At the GGA-PBEsol level, Cd3ZnSe4 (space group P3m1) shows a cell parameter a of 4.207 Å and a c of 13.87 Å.
According to GGA-PBE, ordered TiTa0.5Nb0.5Co6 (space group I4/mmm) has a theoretical density of 9.413 g cm⁻³, a ⟨d_NN⟩ of 2.542 Å, a cell parameter a of 5.127 Å, a c of 14.45 Å, an average distance d_avg from Nb to the 12 nearest atoms of 2.575 Å and an average distance d_avg from Ta to the 12 nearest atoms of 2.576 Å.
At the GGA-PBEsol level, a neutral H interstitial in SnC (space group P63mc) (32-atom cell) (remark: doubtful: the moment doesn't fit the electron count, so bands are partly filled on this k-mesh) shows a total magnetization of the cell of 0.889 μB and a largest atomic spin magnetic moment of 0.230 μB.
At the r²SCAN level, ordered K0.5Rb1.5NiO2 (space group Amm2) shows a calculated energy gap of 1.82 eV.
According to r²SCAN, copper germanium selenide (010) (space group Cc) (film thickness 11.9 Å) has a CBM depth below vacuum of 4.59 eV.
At the r²SCAN level, Pb6S3SeTe2 (space group P2/m) (remark: doubtful: it includes the strain energy of another functional's geometry) shows a formation energy from the elements of -0.59 eV/atom.
According to r²SCAN, P substituting for S in Li4SSe (space group R-3m) (1 in 4) has a total magnetization of the cell of 1 μB and a largest atomic spin magnetic moment of 0.254 μB.
According to RPBE, lanthanum incorporated on the hafnium sublattice in ordered Hf0.5Zr0.5O2 (space group P-4m2) (substitution level 1/4) (remark: doubtful: the run may have ended in a false, metastable or unconverged electronic or spin state) has a total magnetization of the cell of 0.000 μB and a largest atomic spin magnetic moment of 0.000 μB.
At the rev-vdW-DF2 level, ordered W0.5Mo0.5Si2 (space group Cmme) (remark: doubtful: it includes the strain energy of another functional's geometry) shows a formation energy from the elements of -0.39 eV/atom.
At the HSE06@PBE level, Al3PSb2 (100) (space group Imm2) (film thickness 4.2 Å) shows an IP of 5.75 eV.
According to r²SCAN, NiPtIr2Si4 (space group Pm) has a density of electronic states g(E) within roughly 0.4 eV on either side of the Fermi level of 0.220 states/eV per atom.
According to r²SCAN, GaIn2Sc3N6 (100) (space group C2/m) (film thickness 9.7 Å) has a surface energy per unit area of 2.00 J/m².
According to SevenNet-l3i5 (machine-learned potential), TlCsI2 (10-10) (space group P-3m1) (film thickness 9.0 Å) has a surface energy per unit area of 0.06 J/m².
According to PBE+D3(BJ), a 2D form of ordered W0.5Mo0.5S1.5Te0.5 (space group Pmn2_1) (1L) (remark: doubtful) has a CBM depth below vacuum of 4.31 eV.
At the GGA-PBEsol level, germanium incorporated on the arsenic sublattice (next to 4 Ga) in ordered Ga0.75Al0.25As (space group Amm2) (6.25% Ge doping) shows a cell parameter a of 3.998 Å, a b of 8.066 Å, a c of 11.43 Å, an average distance from the dopant site to its 4 nearest neighbors of 2.448 Å and a change in cell volume per atom of 0.136 %.
At the DFT-LDA level, beta-potassium bismuth sulfide (11-20) (film thickness 10.2 Å) (remark: doubtful: it includes the strain energy of another functional's geometry) shows a surface energy per unit area of 0.59 J/m².
At the BLYP level, a thin film exposing the (110) face of cobalt disilicide (film thickness ~8 Å) shows a calculated energy gap of 0.00 eV.
At the PET-OMat-S (machine-learned potential) level, the (100) surface of CaPd2As2 (space group I4/mmm) (6.4 Å film) shows a surface energy per unit area of 0.68 J/m².
At the PBE+D2 level, ordered Al0.5In0.5N (space group P-4m2) shows a mean atomic volume of 13.0 A^3/atom.
According to MACE-MPA-0 (machine-learned potential), yttrium incorporated on the lutetium sublattice in zircon-type lutetium phosphate (substitution level 1/6) has a ΔE_sub of 0.20 eV.
According to rev-vdW-DF2, a neutral missing tantalum atom (3-fold site) in AlTa3C2 MAX phase (48 atoms/cell) has a density of electronic states g(E) within roughly 0.4 eV on either side of the Fermi level of 0.256 states/eV per atom.
At the GGA-PBEsol level, yttrium incorporated on the zirconium sublattice (site 1 of 2) in ordered Zr0.75Hf0.25O2 (space group Pmm2) (substitution level 1/6) (remark: doubtful) shows a total magnetization of the cell of 0.427 μB and a largest atomic spin magnetic moment of 0.064 μB.
According to r²SCAN, a neutral missing lead atom in B1 lead selenide (32 atoms/cell) has a calculated maximum gap around the Fermi energy of 0.707 eV and a calculated occupied-unoccupied gap of 0.000 eV. Measurements on undoped PbSe (halite, Fm-3m) find a band gap of 0.26 eV (298 K).
According to GGA-PBE, CuSrBaO3 (space group C2/m) has a B_0 of 87 GPa.
According to PET-OMat-S (machine-learned potential), a neutral Ge vacancy (site 2 of 2) in BaSrRh4Ge4 (space group C2/m) (30-atom cell, from the pure elements) has an energy of formation of 2.35 eV.
At the MACE-MPA-0 (machine-learned potential) level, ordered Na0.5Li0.5TaO3 (space group R3) shows a Hill shear modulus of 70.67 GPa, a VRH Young's modulus of 172.7 GPa, a highest Γ-point phonon frequency of the simulation cell of 916.8 1/cm, a LiTaO3–NaTaO3 mixing energy (R3c endmembers as reference) of 18.66 meV atom⁻¹, a ν (Hill average) of 0.222 and a longitudinal sound velocity v_l (polycrystalline) of 5.346 km/s.
According to rev-vdW-DF2, a 2D form of ordered MoS1.5Se0.5 (space group Pm) (2-layer-thick film) has a directionally averaged hole effective mass (harmonic mean) of 1.211 m0.
At the GGA-PBE level, silver tin diselenide (space group R-3m) shows a density of electronic states g(E) within roughly 0.4 eV on either side of the Fermi level of 0.283 states/eV per atom.
According to PW91, Zn2CuY (space group Fm-3m) (remark: doubtful: the cell and its end members may not have kept one structure) has an YZn–CuZn mixing energy (Pm-3m endmembers as reference) of 12.70 meV atom⁻¹.
According to DFT-LDA, a 2D form of Ge2PBr (space group Pmn2_1) (2-layer-thick film) (remark: doubtful) has an effective mass of electrons of 0.37 m0.
At the HSEsol level, ordered Hf0.5Ti0.5O2 (space group I4_1/a) shows a calculated energy gap of 4.88 eV. Experimentally, Hf0.5Ti0.5O2 (orthorhombic, Pbcn) has an optical gap of 3.42 eV (film, as deposited, indirect allowed transition, XPS Hf:Ti 0.48:0.52, optical absorption).
According to r²SCAN, vanadium incorporated on the molybdenum sublattice (site 2 of 3) in a sheet of Mo3TaSe8 (substitution level 1/9) has a cell parameter a of 3.367 Å, a b of 11.67 Å, a separation of the outermost nuclei along the surface normal of 3.351 Å, an average distance from the dopant site to its 6 nearest neighbors of 2.484 Å and a change in the in-plane area per atom of 0.007 %.